DFT results

1. lead copper telluride Pb2Cu2Te3 (Pnma): r2SCAN+rVV10 ΔHf -0.21 eV/atom
2. rhodium oxyhydroxide (R3m), compare: structure: LDA against the same structure E − E_ref (LDA, ref: lower-energy structure in the trial report) 61 meV/atom
3. LiH (Fm-3m): HSE06 computed band-gap energy 3.97 eV
4. strontium zinc silicide SrZnSi (P63/mmc): HSE06 volume 24.1 Å3/atom
5. Ca2RhH7 (Cmmm): r2SCAN net magnetic moment μ 0.00 μB per atom
6. rock salt tin antimonide: r2SCAN net magnetic moment μ 0.00 μB per atom
7. Ba3AsN (P63/m): r2SCAN high-frequency dielectric constant 8.74
8. RbKGe2Cl6 (P21/c): r2SCAN+rVV10 net magnetic moment μ 0.00 μB per atom
9. Nb3C2S (R3m): r2SCAN theoretical density 7.30 g/cm³, energy relative to competing phases 48 meV/atom, E_coh 7.07 eV/atom, total density of states (TDOS) at EF 0.29 per eV per atom
10. Rb2HfI4Br2 (I4/mmm): HSE06 computed smallest direct gap 3.14 eV
11. potassium iodate (Pna21): r2SCAN+rVV10 theoretical density 4.13 g/cm³, energy relative to competing phases -98 meV/atom, E_coh 3.23 eV/atom [observed: KIO3 (triclinic, P1): density = 3.89 g/cm³]
12. RbLuHgSe3 (Cmcm): r2SCAN, of the electrons alone, at long wavelengths birefringence δ 0.487, refractive index (RI) 2.393
13. YPoSe (Immm): r2SCAN+rVV10 net magnetic moment μ 0.00 μB per atom
14. BaSnS2 (P21/c): HSE06 computed band-gap energy 2.33 eV [observed: band gap = 2.4 eV (monoclinic)]
15. stannite-type Cu2ZnSiTe4: r2SCAN electron effective mass for density of states calculations 0.37 m_0, smallest principal value of the conduction-band effective mass tensor 0.21 m_0, electron effective mass in the heaviest direction 0.29 m_0, interband spacing to the next-higher band at the electron band edge 1.19 eV, valence-band DOS effective mass 0.98 m_0, minimum eigenvalue of the hole effective-mass tensor 0.43 m_0
16. intermetallic CaBe5 (P6/mmm): r2SCAN volume 11.9 Å3/atom